r2SCAN+rVV10 with HSE06 band edges predicts that neodymium incorporated on the silver sublattice in Ag2BeSnSe4 in I-4 (site 2c at 0 0.5 0.25, in the growth that favours it most) (remark: further charges may be stable) has a formation energy ΔEf with the Fermi level at the center of the bandgap of 2.42 eV.
r2SCAN+U gives the (001) surface of Ba2CoO4 in Pnma (ending in Ba over 2 O) an outward shift δz of outer Ba atoms with respect to mid-slab of -0.16 Å.
r2SCAN meta-GGA gives the (110) surface of InS in Pnnm (ending in S over S and In, from the bulk band edges) a VBM depth below vacuum of 6.0 eV.
r2SCAN with HSE06 band edges gives interstitial oxygen in tetragonal BaMoO4 a number of singly occupied orbitals in the +3 charge state of 1, a number of singly occupied orbitals in the +2 charge state of 0.00, a number of singly occupied orbitals in the +1 charge state of 1, a number of singly occupied orbitals in the 0 charge state of 0.00, a number of singly occupied orbitals in the -1 charge state of 1 and a number of singly occupied orbitals in the -2 charge state of 0.00.
r2SCAN+rVV10 with HSE06 band edges predicts that a vacancy on the fluorine sublattice in AsF5 in I4/m (site 8h at 0.07 0.26 0) (remark: By its imaginary polar vibration the perfect crystal would distort at 0 K, and these numbers are for the undistorted form) has an E_ZPL (hole capture, initial charge 0) of 4.26 eV, a relaxation energy E_rel (hole capture, initial charge 0) of 2.99 eV, an average phonon energy for hole capture in charge state 0 of 42 meV, a Huang–Rhys factor (lower bound) for hole capture in the 0 charge state of 71.1, a classical energy barrier for hole capture by multiphonon emission at charge 0 of 0.13 eV and a luminescence band maximum for radiative capture of a hole by the defect with charge 0 of 1.27 eV.
r2SCAN+rVV10 with HSE06 band edges gives a vacancy on the phosphorus sublattice in Zn4(P2S6)3 in C2/m (site 4i at 0.02 0 0.85, in the growth that favours it most) a formation energy ΔEf with the Fermi level at the center of the bandgap of 2.01 eV.
r2SCAN meta-GGA predicts that Cu as a dilute alloying solute in Chevrel-phase BaMo6S8 (remark: it replaces Ba; with a chemical potential of -4.17 eV for the replaced atom) has a ΔH_sol (elemental solute reference) of 1.45 eV.
HSE06 hybrid DFT gives tin incorporated on the bismuth sublattice in Ba2BiInSe5 in Cmc2_1 (remark: further charges may be stable) a (-/+) transition level above the valence band of 1.01 eV and a (-/+) transition level below the conduction band of 0.77 eV.
HSE06 hybrid DFT predicts that a hexagonal LaBr3(10-10) slab (top layer Br, then Br and La, from the bulk band edges) has an electron affinity (EA) of 3.2 eV.
r2SCAN meta-GGA gives an ordered Mg0.5Zn1.5Hf(1 0 0) slab in P4/mmm (top layer MgHf2, then 3 Zn and, on the other side, top layer 3 Zn, then MgHf2) an averaged surface energy E_surf of 1.72 J/m2 and a directionally averaged mean tensile surface stress f of 1.8 N/m.
r2SCAN meta-GGA gives a random mixed crystal of LuTa0.1Nb0.9O4 in C2/c an E_form of -3.4 eV/atom.
HSE06 hybrid DFT predicts that a Ca2Ni3O8(1 0 0) slab in C2/m (top layer Ca, then 4 O, from the bulk band edges) has a VBM depth below vacuum of 3.9 eV.